## AgAsO2 (#5)
DFT-r2SCAN results
elastic constant (C11): 80.4 GPa
elastic constant (C12): 36.9 GPa
elastic constant (C13): 41.2 GPa
elastic constant (C22): 72.5 GPa
elastic constant (C23): 30.5 GPa
elastic constant (C33): 74.8 GPa

## Ga2GeSe (#122)
DFT-r2SCAN results
elastic constant (C11): 91.4 GPa
elastic constant (C12): 45.7 GPa
elastic constant (C13): 42.0 GPa
elastic constant (C33): 95.6 GPa
elastic constant (C44): 44.8 GPa
elastic constant (C66): 47.8 GPa

## MgAg2SiTe4 (#121)
r2SCAN+rVV10 and r2SCAN results
elastic constant (C11): 58.6 GPa
elastic constant (C12): 41.8 GPa
elastic constant (C13): 40.2 GPa
elastic constant (C33): 57.0 GPa
elastic constant (C44): 17.8 GPa
elastic constant (C66): 18.8 GPa

## Al4InAgTe8 (#5)
r2SCAN+rVV10 and r2SCAN results
elastic constant (C44): 26.0 GPa
elastic constant (C55): 13.2 GPa
elastic constant (C66): 26.5 GPa
elastic constant (C15): 0.6 GPa
elastic constant (C25): 0.1 GPa
elastic constant (C35): -0.5 GPa

## Te2O5 (#4)
DFT-r2SCAN results
elastic constant (C44): 30.4 GPa
elastic constant (C55): 21.2 GPa
elastic constant (C66): 112 GPa
elastic constant (C15): -9.3 GPa
elastic constant (C25): -7.8 GPa
elastic constant (C35): -14.7 GPa

## GeTa2O6 (Cc)
DFT-r2SCAN results
elastic constant (C11): 218 GPa
elastic constant (C12): 82.8 GPa
elastic constant (C13): 58.3 GPa
elastic constant (C22): 219 GPa
elastic constant (C23): 97.4 GPa
elastic constant (C33): 218 GPa

## cubic Sn2K2O3
DFT-r2SCAN results
elastic constant (C11): 48.4 GPa
elastic constant (C12): 15.5 GPa
elastic constant (C44): 20.7 GPa

## GaNiBi2O6 (#146)
r2SCAN+U and HSE06 results
elastic constant (C11): 247 GPa
elastic constant (C12): 131 GPa
elastic constant (C13): 70.3 GPa
elastic constant (C33): 161 GPa
elastic constant (C44): 58.1 GPa
elastic constant (C14): 6.9 GPa

## CdAlBiTe (R3m)
r2SCAN+rVV10 and r2SCAN results
elastic constant (C11): 73.3 GPa
elastic constant (C12): 30.4 GPa
elastic constant (C13): 26.9 GPa
elastic constant (C33): 84.1 GPa
elastic constant (C44): 16.7 GPa
elastic constant (C14): -6.2 GPa

## SnMnZnO4 (#91)
r2SCAN+U and HSE06 results
elastic constant (C11): 235 GPa
elastic constant (C12): 98.7 GPa
elastic constant (C13): 130 GPa
elastic constant (C33): 199 GPa
elastic constant (C44): 69.2 GPa
elastic constant (C66): 33.8 GPa

## Aurivillius-phase NbBi2O5F (#29)
DFT-r2SCAN results
elastic constant (C11): 173 GPa
elastic constant (C12): 46.8 GPa
elastic constant (C13): 11.0 GPa
elastic constant (C22): 104 GPa
elastic constant (C23): 29.0 GPa
elastic constant (C33): 151 GPa

## α-SnMnLi2S4
r2SCAN and HSE06 results
elastic constant (C11): 64.8 GPa
elastic constant (C12): 31.2 GPa
elastic constant (C13): 25.9 GPa
elastic constant (C22): 56.7 GPa
elastic constant (C23): 24.7 GPa
elastic constant (C33): 70.7 GPa

## Ag4HgSi2S7 (Cc)
DFT-r2SCAN results
elastic constant (C44): 14.8 GPa
elastic constant (C55): 15.0 GPa
elastic constant (C66): 11.4 GPa
elastic constant (C15): 6.6 GPa
elastic constant (C25): 1.7 GPa
elastic constant (C35): 4.6 GPa

## CrAlSc2O6 (#146)
r2SCAN+U and HSE06 results
elastic constant (C15): -12.3 GPa

## IrZn2MgO6 (#146)
r2SCAN and HSE06 results
elastic constant (C15): -0.8 GPa

## RhSi2O13P3 (#150)
DFT-r2SCAN results
elastic constant (C11): 114 GPa
elastic constant (C12): 22.6 GPa
elastic constant (C13): 18.1 GPa
elastic constant (C33): 81.9 GPa
elastic constant (C44): 40.6 GPa
elastic constant (C14): -1.3 GPa